First-principles data

| compound | space group | theory | refractive index n (r2SCAN) | birefringence Δn (r2SCAN) |
|---|---|---|---|---|
| PbGa4S4 | Pa-3 | r2SCAN, on the structure from HSEsol, of the electrons alone, at long wavelengths | 2.844 | 0.000 |